{"formula": "ordered In₀.₅Ga₀.₅S", "sg": "#31", "xc": "DFT (PBEsol)", "E_f [eV atom⁻¹]": -0.57}
{"formula": "TaSe₂ (tantalum diselenide)", "case": "2D sheet, bilayer, one layer rotated by 180°, Se at the hollow site", "xc": "DFT-LDA", "DOS near EF (about ±0.2 eV) [states/eV per atom]": 0.792}
{"formula": "chromium iron carbide CrFeC₂", "sg": "#187", "xc": "DFT (PBE)", "volumetric mass density [g/cc]": 5.677, "nearest-neighbor distance averaged over all atoms [Å]": 1.936, "unit cell dimension a [Å]": 3.353, "unit-cell parameter c [Å]": 3.962, "mean nearest-neighbour (NN) distance of carbon for a coordination number of 4 [Å]": 1.947}
{"formula": "ordered RbLiSe₀.₅S₀.₅", "sg": "#11", "case": "superlattice period 4 + 4", "xc": "r2SCAN meta-GGA", "E_f [eV atom⁻¹]": -1.40}
{"formula": "MnSTe", "sg": "P2/m", "xc": "rev-vdW-DF2", "volume [Å3/atom]": 20.9}
{"formula": "PdPt", "sg": "P4/nmm", "case": "2 + 2 superlattice", "xc": "revPBE", "volume [Å3/atom]": 15.7}
{"formula": "wurtzite GaP", "sg": "P63mc", "lab value": "GaP (F-43m): hole mass 0.5 m_e (mean value)", "xc": "DFT (PBE)", "hole eff. mass (directional harmonic avg.) [m₀]": 0.241}
{"formula": "smithsonite (ZnCO3)", "sg": "R-3c", "xc": "DFT (PBEsol)", "electron band mass [m₀]": 0.68}